DFT results

SnSc4AsTe2 (#10), same cell size and shape as Sc4GeAsTe2; DFT-PBEsol; K0 89 GPa
Al6MoNb (#123), ε_[001] = -1.5%, uniaxial; DFT (r2SCAN); atomic volume 15 A^3/atom
Ni3La2 (#64), ε_[001] = +2%, uniaxial; DFT-PBEsol; calculated bandgap energy 0.0 eV
ordered LiMg0.5Cd0.5Sb (#115); DFT-PBEsol; frequency of the lowest Γ-point optical mode (negative values denote imaginary frequencies) 56.63 cm⁻¹
La4HF3Cl8 (#44), at 1.5 GPa; HSE12; calculated bandgap energy 5.9 eV
FeCr2 (#69); PET-OMat-S (machine-learned potential); K0 166 GPa
Bi2Yb4O (#139); r2SCAN+D4; strong-absorption onset (α = 10 μm⁻¹) 1.795 eV; R(589 nm) 34.30 %; refractive index at 589 nm 3.608; 589 nm extinction coefficient 0.857; refractive index at 193 nm 1.358; 193 nm extinction coefficient 1.970
BiAs2InSe2Te4 (Pm), +1.5% biaxial strain in the (001) plane; hybrid DFT (HSE06); calculated min. direct gap 0.651 eV
AsTe (#225); DFT (r2SCAN); atomic volume 26 A^3/atom
Pd5Co4 (#139); SevenNet-0 (machine-learned potential); formation enthalpy 0.1 eV/atom
IrMn3 (#139); MACE-MPA-0 (machine-learned potential); atomic volume 12 A^3/atom
GaY2CaO (#123); DFT-PBEsol; D(E) averaged from about 0.2 eV below to about 0.2 eV above EF 0.391 states/eV per atom; polycrystalline shear modulus in the Voigt-Reuss-Hill approximation 57.95 GPa; Hill Young's modulus EH 140.5 GPa; C11 176.3 GPa; C12 45.29 GPa; C13 35.84 GPa